[DFT-PBEsol] α-cristobalite SiO2(101) surface with 4.9 single silanol groups per nm², band of the C-C stretch of CH bonded to two C and Ru (mixed with the skeletal bend at Ru bonded to five C and two O; the lower in wavenumber of 2 such; one mode per cell) at the reacting site after the step O-H* + RuCp2 → O-Ru(C5H5)* + CpH, lateral cell size 1.6 nm² (remark: not checked against measurements; the product may have lower forms): out-of-plane IR intensity per cell = 6.5 km/mol
[r2SCAN with half a core hole] amorphous InGaZnO4 (cooled at 270 K/ps), O atom (neighbours Ga at 1.82 Å (which has 4 O), Ga at 1.87 Å (5 O), In at 2.17 Å (6 O)), defect-free, quenched sample 2, rearranged to a lower form, 1 eV broadening, energy scale calibrated to ZnO's measured peak (remark: such values missed their lab check; a learned potential made the glass): oxygen K-edge XAS onset (0.25 Mb cross-section threshold) = 532.57 eV, O K-edge absorption centroid position in the 528–548 eV window = 538.84 eV, X-ray absorption peak energy E_p (O K edge, 1st of 2 peaks) = 536.9 eV, O K-edge absorption peak energy (2nd of 2 peaks) = 542.7 eV